1. bixbyite indium oxide (space group Ia-3, no. 206), substitutional iron on the indium site (FeIn), charge 0, spin 5/2, on the In site with 6 O at a mean 2.19 Å, about C2 symmetry, nucleus: In with 6 O at 2.12 to 2.24 Å, 3.35 Å from the atom with the most spin, mean of 2 alike: r2SCAN on HSE06 geometries (remark: the sign means little, as η is near 1) quadrupole coupling eQVzz/h of ¹¹⁵In -98.5 MHz
2. InGaZnO4 (IGZO) (space group P2/m, no. 10), complex formed by an oxygen vacancy and a gallium vacancy (VO–VGa), Ga and Zn ordered in rows, charge 0, spin 1/2, on the O site with 2 Ga and 2 Zn at a mean 1.99 Å, about C1 symmetry, nucleus: In with 6 O at 2.10 to 2.26 Å, 4.75 Å from the atom with the most spin: r2SCAN on HSE06 geometries quadrupole coupling eQVzz/h of ¹¹⁵In 187 MHz, net spin on the atom (in its Voronoi cell) 0.000 electrons